[r2SCAN+rVV10] Rh2HgTe (space group P-6m2): volume = 19 Å³/atom